Within r²SCAN ΔSCF on r²SCAN+rVV10 geometries, a C atom (bonded to 3 H and Si; one of 3 alike) of intact adsorbed SiMe3(NH2) on adsorbate-free Cu(111) (coverage 1.14 per nm²) (remark: not checked against measurements; the hole is probably overscreened in this small cell) is found to have a core-level C 1s binding-energy shift (relative to C bonded to 3 H and Si in gaseous SiMe3(NH2), after adding the adsorbate-free surface's work function) of -0.55 eV and a final-state (screening) part of the C 1s shift (relative to C bonded to 3 H and Si in gaseous SiMe3(NH2), after adding the adsorbate-free surface's work function) of -1.93 eV.
A C atom (in C2H5; bonded to 2 H and C, and to Pd of the surface; one of 2 alike) of reacted GaEt3 (split into C2H5Ga (on Pd) and 2 × C2H5 (on Pd)) on adsorbate-free Pd(111) (coverage 0.95 per nm²) was studied in RPBE ΔSCF on r²SCAN+rVV10 geometries (remark: not checked against measurements; other products may be lower), where its core-level C 1s binding-energy shift (relative to C bonded to 2 H, C and Ga in gaseous GaEt3, after adding the adsorbate-free surface's work function) equals -1.14 eV.